Calculated properties

With HSE06, we obtain for the point defect Nb_Ga in hexagonal GaN (q = +2) (remark: from a small supercell, whose images affect the defect strongly) a shortest Nb–N distance around Nb (×4) of 1.94 Å and a longitudinal force constant Φ_L(Nb–N) for the 4 N atoms nearest to Nb of 16.7 eV/Å².